First-principles data

At the r²SCAN+rVV10 level, Cu4BiO4 in P-1 shows a magnetization M of 0.11 μB per atom.